With GGA-PBEsol, we obtain for P-site Se in Ca2SnPCl3 (P4/mmm, No. 123) (substituted fraction x = 1/4) a density of states within about 0.4 eV of the Fermi level of 0.160 states/eV per atom.
Calculations on In4GaP2As3 (R3m, No. 160) with GGA-PBEsol yield a lattice constant a of 4.187 Å and a lattice constant c of 51.41 Å.
Calculations on a neutral Te interstitial in ZrTe2 (P-3m1) (27-atom cell) with PBE+D3(BJ) yield a largest shift of a host atom of 0.383 Å.
Calculations on the (110) surface of thallium lead triiodide (TlPbI3) (Cmcm, No. 63) (4.4 Å thick layer) with MACE-MPA-0 (machine-learned potential) yield a surface energy of 0.2 J/m².
With GGA-PBE, we obtain for the (101) surface of SrFe2As2 (I4/mmm) (3.7 Å film) (remark: doubtful) an ionization potential of 4.5 eV.
Calculations on Co2SbAsS2 (P21) with GGA-PBE yield a calculated band gap of 0.5 eV.
Calculations on Ge3Si5C5Sn3 (Pm, No. 6) with rev-vdW-DF2 yield a density of states within about 0.4 eV of the Fermi level of 0.168 states/eV per atom.
With GGA-PBE, we obtain for the (100) Pt3Ni4 surface (C2/m, No. 12) (16.0 Å thick layer) a net moment of 0.6 μB per atom.